First-principles data

transition-state theory on rev-vdW-DF2//r2SCAN+rVV10 predicts that MoO2Cl2 adsorbed on TiN(111):F (one F in each N site of the next layer to grow) (0.93 nm² surface unit cell, gas-phase pressure of 10 Pa) (remark: not checked against measurements; includes a rearrangement of the surface) has a log10 θ_mol,eq (fractional, non-reactive) at 250 °C of -13.7.
transition-state theory on ωB97M-V//r2SCAN+rVV10 gives tetrakis(dimethylamido)hafnium adsorbed on a full inhibitor layer of benzotriazole (bound by benzotriazole + OH* → C6H4N3* + H2O; 4.2 per nm²), less one molecule per cell, on non-crystalline HfO2 with 6.7 surface OH groups per square nanometer (1.19 nm² surface unit cell, gas-phase pressure of 10 Pa) (remark: not checked against measurements; one patch of a glass that a learned potential made; with estimated vibrations) a log10 θ_mol,eq (fractional, non-reactive) at 250 °C of -7.4.
transition-state theory on optB88-vdW//r2SCAN+rVV10 predicts that bis(hexafluoroacetylacetonato)copper adsorbed on a full inhibitor layer of (dimethylamino)trimethylsilane (bound by SiMe3(NMe2) → SiC5H14N* + ½ H2; 1.9 per nm²), less one molecule per cell, on bare ruthenium(0001) (1.57 nm² surface unit cell, gas-phase pressure of 10 Pa) (remark: not checked against measurements; with estimated vibrations) has a log10 θ_mol,eq (fractional, non-reactive) at 250 °C of 0.0.
transition-state theory on r2SCAN+rVV10 predicts that bis(acetylacetonato)dicarbonylruthenium adsorbed on a full inhibitor layer of butanethiol (bound by BuSH → C4H9S* + ½ H2; 6.1 per nm²) on bare copper(111) (1.48 nm² surface unit cell, gas-phase pressure of 10 Pa) (remark: not checked against measurements; with estimated vibrations) has a log10 θ_mol,eq (fractional, non-reactive) at 250 °C of -11.9.
transition-state theory on HSE06-D3(BJ)//r2SCAN+rVV10 predicts that tricarbonyl(trimethylenemethane)ruthenium adsorbed on a full inhibitor layer of 1,3-diisopropylimidazol-2-ylidene (bound by IiPr + H* → C9H17N2*; 0.7 per nm²) on methyl-functionalized amorphous SiO2 (model of SiOCH) with 2.8 Si-CH3/nm² and 1.4 OH/nm² (1.45 nm² surface unit cell, gas-phase pressure of 10 Pa) (remark: not checked against measurements; one patch of a glass that a learned potential made; the slab may have a lower form; with estimated vibrations) has a log10 θ_mol,eq (fractional, non-reactive) at 250 °C of -8.4.
transition-state theory on r2SCAN+rVV10 gives MoCl5 adsorbed on a full inhibitor layer of (dimethylamino)dimethyl(octyl)silane (bound by SiMe2(nOct)(NMe2) → SiC12H28N* + ½ H2; 2.6 per nm²), less one molecule per cell, on bare molybdenum(110) (1.54 nm² surface unit cell, gas-phase pressure of 10 Pa) (remark: not checked against measurements; the inhibitors move aside, over an unknown barrier; with estimated vibrations) a log10 θ_mol,eq (fractional, non-reactive) at 400 °C of 0.0.
transition-state theory on optB88-vdW//r2SCAN+rVV10 predicts that tris(dimethylamino)silane adsorbed on a full inhibitor layer of aniline (bound by aniline → C6H6N* + ½ H2; 2.7 per nm²) on bare tungsten(110) (1.48 nm² surface unit cell, gas-phase pressure of 10 Pa) (remark: not checked against measurements; with estimated vibrations) has a log10 θ_mol,eq (fractional, non-reactive) at 250 °C of -5.6.
transition-state theory on r2SCAN+rVV10 predicts that H2 adsorbed on wurtzite CoO(0001) with 5.7 bridging OH per nm² (a model of cobalt's native oxide), carrying the product of MoOF4 → MoOF3* + F* (1.40 nm² surface unit cell, gas-phase pressure of 10 Pa) (remark: not checked against measurements; the precursor's own reaction is doubtful) has a log10 θ_mol,eq (fractional, non-reactive) at 250 °C of -7.6.